DFT results

At the rev-vdW-DF2 level, the decomposition step of surface-bound cyclic CH(CH2CH3)CH2CH2CH2CH2 to cyclic C(CH2CH3)CH2CH2CH2CH2 plus adsorbed H on Co/Si-terminated CoSi2(110) (remark: not checked against measurements) shows a reaction energy (each species adsorbed separately) of 0.40 eV.
At the optB88-vdW//rev-vdW-DF2 level, the reaction Al(CH3CH(CH2)CH3)3I* + ZrI3* → Al(CH3CH(CH2)CH3)2I* + Zr(CH3CH(CH2)CH3)I3* on Al-terminated D023-ZrAl3(110) (remark: this method puts whole depositions too far uphill; an adsorbate has partly split) shows a reaction energy (each species adsorbed separately) of -0.35 eV.
According to r²SCAN+rVV10, the etch step (*Ge)GeBr3 → *GeBr + GeBr2(g) (GeBr2 leaving) on (111) surface of germanium with every outermost atom terminated by a single hydrogen atom (simulation box with 1.25 nm² in-plane area) (remark: this method missed its lab check on desorption) has a reaction energy (to the separated products) of 1.06 eV.
According to rev-vdW-DF2//r²SCAN+rVV10, the reaction CH3* + H* → CH4(g) (recombinative desorption) at an atom of a step's edge and a top atom bonded to it (C-CH3 and Si-H) on otherwise H-terminated 4H-SiC(0001) with bilayer steps (slab model with a 2.62 nm² lateral cell) (remark: not checked against measurements) has a reaction energy (to the separated products) of 1.74 eV.